Computed values

At the r²SCAN level, LaGdLu<sub>2</sub>Co<sub>4</sub>Si<sub>4</sub> (space group Imm2) shows a bulk modulus of 74 GPa.